When Sn substituting for Al (next to 4 Co and 4 Ni) in IrCo2Ni2Al5 [R3m] (20% Sn) is calculated with PBEsol, the lattice constant a is 4.134 Å, the c-axis lattice parameter is 25.62 Å, the doped-site bond distance d_avg, averaged over the 8 nearest neighbours is 2.590 Å and the lattice volume change on a per-atom basis is 5.431 %. Experiment gives bulk Tl3AsSe3 (R3m) a band gap of 1.3 eV. When the (11-20) surface plane of Tl3AsSe3 [R3m] (slab thickness = 9.7 Å) is calculated with HSE06@PBE, the calculated energy band gap is 1.60 eV. We ran LDA on the (11-20) surface plane of ordered SnSe0.5Te0.5 [R-3m] (slab thickness = 4.3 Å) and found that its CBM depth below vacuum is 4.03 eV. We ran PBEsol on a neutral Co-on-S antisite in Co3S4 [I41/amd] (28-atom cell) and found that its mean density of states in a window of roughly ±0.4 eV centred on E_F is 0.721 states/eV per atom, its spin polarization near the Fermi level is -11.55 %, its total spin moment per cell is 3.737 Bohr magnetons and its maximum site-projected spin moment is 1.791 Bohr magnetons. We ran r²SCAN+D3(BJ) on LaTh3Zn2 [Fmm2] and found that its mean density of states in a window of roughly ±0.4 eV centred on E_F is 1.065 states/eV per atom. When ScInN2 [C2/m] is calculated with PET-OMat-S+D3(BJ) (machine-learned potential), the lowest q = 0 optical phonon frequency ν_opt (minus sign if imaginary) is 116.3 cm-1. When the (100) surface of ZnO [P42/mnm] (5.5 Å film) is calculated with PET-MAD-S 1.6 (machine-learned potential), the E_surf is 0.70 J/m^2. When the point defect V_P⁰ (next to 3 Al and 1 Ga) in Al7GaP4As4 [Pmm2] (32-site supercell, all Δμ = 0 relative to the elemental phases) is calculated with PBE, the E_f is 4.03 eV. We ran PW91 on the (100) surface plane of KAlF4 [I-4m2] (slab thickness = 14.6 Å) (remark: doubtful: it includes the strain energy of another functional's geometry) and found that its E_surf is 0.24 J/m^2. Experiment gives bulk AlP (F-43m) a band gap of 2.5 eV (0 K). When the (110) surface plane of zincblende AlP [F-43m] (slab thickness = 3.8 Å) is calculated with PBE, the calculated energy band gap is 2.26 eV. We ran r2SCAN on the point defect Ge_Te⁰ (site 3 of 3) in ordered GeS0.25Te0.75 [Pm] (32-atom supercell) and found that its average outward breathing displacement of the defect's nearest neighbours is -0.272 Å and its maximum host-atom displacement Δr_max is 0.593 Å. We ran PBE on the (10-10) surface plane of NiAs-type SnCu (slab thickness = 3.6 Å) and found that its mean nearest-neighbor separation is 2.576 Å, its geometric slab thickness excluding atomic radii is 1.830 Å and its minimum atomic pair distance r_min is 2.536 Å.